According to r²SCAN, an In atom (bonded to 5 O; to 6 O without the defect; 2.27 Å from the defect) at an O vacancy (charge 0; the missing O was bonded to 3 In and 1 Ga; nearest metals In at 1.7 Å, In at 2.2 Å, Ga at 2.2 Å, In at 2.3 Å and Ga at 3.5 Å) in InGaZnO$_4$ with an amorphous structure (remark: such values missed their lab check, which had only other elements; a learned potential made the glass; it may ionize in a larger cell) has an indium-115 quadrupolar coupling C_Q of -154 MHz and a quadrupolar asymmetry of 0.14.